CoAl [P4/mmm] by PBEsol (remark: doubtful: the cell and its end members may not have kept one structure) → mixing enthalpy (reference states: Al and Co, both in space group Fm-3m) -602.0 meV atom⁻¹